| Formula | Space group | System | lab value | Theory | Work function [eV] |
|---|---|---|---|---|---|
| rutile VO2 | P42/mnm | (101) surface, 4.8 Å film | VO2 (P21/c): work function = 4.81 eV | GGA-PBEsol | 5.07 |